Simulation summary

When Ge-site B in chalcopyrite cadmium germanium phosphide (sublattice concentration 1/8) is calculated with r²SCAN, the substitution energy is 1.07 eV.
We ran optB88-vdW on Ca-site Lu in orthorhombic perovskite calcium titanate (sublattice concentration 1/8) (remark: doubtful: it includes the strain energy of another functional's geometry) and found that its substitution energy is -0.47 eV.
When Ga-site Tl in Ga2In9Mg [P4/mmm] (sublattice concentration 1/4) is calculated with SOGGA (remark: doubtful: it includes the strain energy of another functional's geometry), the substitution energy is 0.07 eV.
We ran LDA on Cl-site S in CdCl6Cs2Sn [Fm-3m] (sublattice concentration 1/18) (remark: doubtful: it includes the strain energy of another functional's geometry) and found that its substitution energy is 2.14 eV.